| crystal | symmetry | case | functional | remark | result |
|---|---|---|---|---|---|
| gaseous Mn(SiH3)(CO)5⁻ | - | doublet, anion of: pentacarbonyl(silyl)manganese | ωB97X-D3(BJ) | - | Mn–Si separation 2.350 Å; minimum center–ligand bond length r(Mn–C) 1.789 Å; longest center-to-ligand Mn–C distance 2.344 Å; smallest angle between two Mn–C bonds at the same Mn atom 82 degrees; maximum C-Mn-C angle 176 degrees; smallest C–Mn–Si bond angle 82 degrees |
| amorphous Ga-Zn oxide (Ga:Zn = 1:1) | - | H atom (neighbours Zn at 1.69 Å (which has 3 O), Ga at 1.70 Å (3 O); nearest O at 2.59 and 2.82 Å) at an O vacancy holding one H (charge 0; as H on metal; the missing O was bonded to 2 Ga and 2 Zn; nearest metals Zn at 1.8 Å, Ga at 2.1 Å, Zn at 2.6 Å, Ga at 2.8 Å and Zn at 3.1 Å) | r2SCAN meta-GGA | a learned potential made the glass; it may ionize in a larger cell; this form is never the stable one in HSE06 | integrated s spin density within the atom's PAW sphere 0.003 electrons |
| the gas-phase oxygen transfer RhH(CO)3 + N2O → RhH(O)(CO)3 + N2 | - | - | transition-state theory with Eckart tunneling on ωB97M-V//ωB97X-D3(BJ) | this method missed its lab check on rates; part of the path wasn't followed, so the barrier may be higher; a far lower saddle may exist | log10 per-collision reaction probability (HPL, 100 °C) -30.1; log10 per-collision reaction probability (HPL, 200 °C) -24.4; log10 per-collision reaction probability (HPL, 300 °C) -20.7; log10 per-collision reaction probability (HPL, 400 °C) -18.1 |
| elementary step Rh(hfac)(CO)₂* → Rh(hfac)(CO)* + CO* on Si-precovered Rh(211) (4.5 Si/nm²) | - | 1.78 nm² cell, hfac: hexafluoroacetylacetonate | harmonic transition-state theory on optB88-vdW//rev-vdW-DF2 | the same calculation in rev-vdW-DF2 missed its lab check on clean surfaces' barriers; DFT didn't follow the whole path; may be too fast, as any rise to the separated fragments isn't counted | log10 kf(200 °C) in s⁻¹ 11.2; log10 kf(300 °C) in s⁻¹ 11.6; log10 kf(400 °C) in s⁻¹ 11.9; reactive sticking coefficient at 300 °C (log10) 0.0 |
| W(NtBu)2(NMe2)2 adsorbed on amorphous Al2O3 with 7.2 F per nm² | - | coverage 0.45 per nm², intact | rev-vdW-DF2//r2SCAN+rVV10 | not checked against measurements; one small patch, and a learned potential made the glass; the surface is metastable, as it has a lower form | binding energy to the surface (negative if bound) -1.95 eV |
| the aqueous cleavage of the Si-H bond of Si(SiH3)(OH)2-H (a cluster model of silicon) by NH2O⁻ | - | 3 further explicit waters, etchant at 1 mol/L, associative path | DLPNO-CCSD(T)/CBS//B3LYP-D4 plus ωB97M-V/SMD solvation | this method missed its lab check; the change with temperature is unreliable; a lower path may exist | log10 of the per-bond transition state theory rate in s⁻¹ at 80 °C in 1 M etchant 1.4 |
| amorphous GeS2 | - | reaction S-S + H2O → S-OH + H-S of one molecule with one S-S bond, at one 2.02 Å bond picked as typical, with the attacked S bonded to 1 S and 1 Ge, and the leaving S to 1 S and 1 Ge at an angle of 105° to the bond | transition-state theory on r2SCAN+rVV10 | not checked against measurements; a learned potential made the glass; the highest of 2 saddles; no tunnelling or back reaction | log10 of the attempt frequency in s⁻¹ at 900 °C, including the zero-point energy factor 12.1 |
| solid Ru(1,1,1,5,5,5-hexafluoroacetylacetonate)3 | - | molecular crystal, space group P21/c, 4 formula units per primitive cell, hypothetical packing copied from the Cr analogue | PBE0-D4//rev-vdW-DF2 | the same calculation in rev-vdW-DF2 missed its lab check on differences between like compounds | vibrationless sublimation energy Δ_subE at 0 K 108.7 kJ mol⁻¹; heat of sublimation at 298 K (approximated as static energy − 2RT) 103.8 kJ mol⁻¹; D4 dispersion correction to the static sublimation energy 128.9 kJ mol⁻¹ |
| reaction Ti(N(CH3)2)4* → Ti(N(CH3)2)3* + N(CH3)2* on Si/Ti-terminated C54-TiSi2(131) (axes a < b < c) | - | - | RPBE//rev-vdW-DF2 | this method puts whole depositions too far uphill | ΔE_rxn (species adsorbed separately) -2.05 eV |
| monoclinic HfO2 | P21/c | Sc on Hf's site next to W on Hf's site, charge -1, spin 1, about C1 symmetry, nucleus: Hf with 7 O at 2.04 to 2.25 Å, 3.42 Å from the atom with the most spin | DD-PBE0 on HSE06 geometries | - | net spin within the atom's Voronoi cell 0.006 electrons |
| rutile germanium dioxide | - | Au interstitial defect (Auᵢ), with the pure elements as reservoirs | HSE06 hybrid DFT | a lower state may be missing; not checked against measurements | formation energy with the Fermi level at midgap 8.13 eV; equilibrium charge state for a mid-gap Fermi level 2 e; formation energy in the +4 charge state with the Fermi level at the valence band maximum 2.49 eV; formation energy in the +3 charge state with the Fermi level at the valence band maximum 3.17 eV; formation energy in the +2 charge state with the Fermi level at the valence band maximum 4.36 eV; formation energy in the +1 charge state with the Fermi level at the valence band maximum 6.47 eV |
| (100) face of bare copper | - | ordered monolayer of the alkyne C12H5F17 (R-C≡CH → RCC* + ½ H2, R = 1H,1H,2H,2H-perfluorodecyl), 3.16 molecules per nm², 1 per cell | BEEF-vdW on rev-vdW-DF2 geometries | not checked against measurements | ΔE_rxn per molecule (vs uncoated surface + gas, negative if favourable) -1.38 eV; work function of the unfunctionalized surface 4.73 eV |